RPBE//r2SCAN+rVV10 predicts that the reaction H(g) + H* → H2(g) (abstraction by a radical) at a surface C atom on H-covered diamond(110) (1.07 nm² cell) (remark: r2SCAN+rVV10 missed its lab check on barriers) has a surface reaction barrier from the adsorbed reactant, E_act of -0.01 eV, a transition-state energy relative to the separated reactants of 0.07 eV, a backward barrier from the adsorbed products of 0.62 eV and an overall energy barrier including desorption (largest rise from any state to a later one) of 0.08 eV. RPBE//r2SCAN+rVV10 gives the ligand transfer F* + AlCl(CH3)2 → CH3* + AlFCl(CH3), which hands CH3 to a top La atom (originally bonded to 9 F; already with 2 CH3 in place of as many F) on LaF3(0001) (1.33 nm² cell) (remark: r2SCAN+rVV10 missed its lab check on barriers; a higher saddle may lie on the way) a forward activation barrier starting from the adsorbed reactant of 2.17 eV, a transition-state energy relative to the separated reactants of 1.63 eV and a backward barrier from the adsorbed product state of 1.34 eV. rev-vdW-DF2//r2SCAN+rVV10 predicts that the etch step (*O)SiCl3 + HCl(g) + H2O(g) → *OH + H2O(g) + SiCl4(g) (HCl breaking the last Si-O back bond, with H2O as the proton's relay; once the site has reacted with 1 HCl) on α-quartz SiO₂(0001) surface with 9.7 geminal OH groups per nm² (in-plane cell area of 1.44 nm²) (remark: r2SCAN+rVV10 missed its lab check on barriers; a higher saddle may lie on the way; a proton is already shared or passed in the adsorbed state) has an E(TS) − E(adsorbed reactants) of 1.35 eV. ωB97M-V//r2SCAN+rVV10 gives the reaction O-H* + Ta(NMe2)5 → O-Ta(NMe2)4* + HNMe2 (first ligand exchange) on hydroxylated β-Ga₂O₃(010) with a terminal-OH coverage of 5.8 per nm² and a bridging-OH coverage of 5.8 per nm² (surface supercell of 1.37 nm²) (remark: r2SCAN+rVV10 missed its lab check on barriers) a surface reaction barrier from the adsorbed reactant, E_act of 0.48 eV and a transition-state energy relative to the separated reactants of -0.71 eV. HSE06-D3(BJ)//r2SCAN+rVV10 gives the etch step (*Ge)3GeBr + HCl(g) → (*Ge)2GeBrCl + *GeH (HCl breaking the Ge-Ge back bond) on Ge(111) with a full layer of H, one on each top Ge atom (cell area 1.25 nm²) (remark: r2SCAN+rVV10 missed its lab check on barriers) a forward activation barrier starting from the adsorbed reactant of 2.20 eV, a transition-state energy relative to the separated reactants of 1.94 eV and a backward reaction barrier of 1.33 eV. HSE06-D3(BJ)//r2SCAN+rVV10 gives the reaction SiH2Cl* → SiH2* + Cl* (decomposition of an adsorbed fragment; the group's Cl moves to a surface Si atom that is three or more bonds from its site, and its Si atom bonds to a surface Si atom that is two bonds from its site) at the two atoms of one dimer (Ge-SiH2Cl and Ge-Cl) on Si(001) 2×1 surface without co-adsorbates (surface supercell of 2.36 nm²) (remark: r2SCAN+rVV10 missed its lab check on barriers; a state with two lone dangling bonds may have a lower, spin-polarized form; the reference surface relaxed to a lower form) an activation energy E_a of 0.52 eV and a backward reaction barrier of 1.06 eV. RPBE//r2SCAN+rVV10 predicts that the reaction (O)2Ti(NMe2)2* + H2O → (O)2Ti(NMe2)(OH)* + HNMe2 (co-reactant's ligand exchange; following O-H* + Ti(NMe2)4 → O-Ti(NMe2)3* + HNMe2 and then O-H* + O-Ti(NMe2)3* → (O)2Ti(NMe2)2* + HNMe2; the grafted Ti is bonded to two O of the surface) on anatase TiO₂(001) ALD starting surface with 4.7 terminal hydroxyls (OH) per nm² (surface supercell of 1.28 nm²) (remark: r2SCAN+rVV10 missed its lab check on barriers; other bonds change too; the starting fragment isn't quite the equation's) has a surface reaction barrier from the adsorbed reactant, E_act of 0.84 eV. RPBE//r2SCAN+rVV10 predicts that the reaction AsH3(g) → AsH2* + H* (dissociative adsorption; AsH2 goes to the In atom and H to the As atom) at a threefold atom at the trench's edge and the dimer atom that it bears (bare In and bare As) on clean InAs(001) β2(2×4) (surface supercell of 2.96 nm²) (remark: r2SCAN+rVV10 missed its lab check on barriers) has a surface reaction barrier from the adsorbed reactant, E_act of 0.91 eV, a transition-state energy relative to the separated reactants of 0.93 eV and a backward reaction barrier of 1.17 eV.